| crystal | case | theory | remark | isotropic ²⁷Al hyperfine coupling a [MHz] | axial ²⁷Al hyperfine coupling b (A∥ = a + 2b) [MHz] |
|---|---|---|---|---|---|
| wurtzite AlN | Li_{Al}–S_{N} complex, charge +1, spin 1, about Cs symmetry, nucleus: Al with 4 N at 1.86 to 1.93 Å, 1.93 Å from the atom with the most spin, mean of 2 alike | r2SCAN on HSE06 geometries | the isotropic part lacks core polarization | -11.6 | 1.02 |
| corundum (Al2O3) | C_{O}–Y_{Al} complex, charge +1, spin 1/2, about C1 symmetry, nucleus: Al with 5 O at 1.86 to 1.99 Å and 1 C at 2.10 Å, 2.1 Å from the atom with the most spin | DD-PBE0 on HSE06 geometries | a lower, rearranged state exists; the isotropic part lacks core polarization | 38.9 | 6.83 |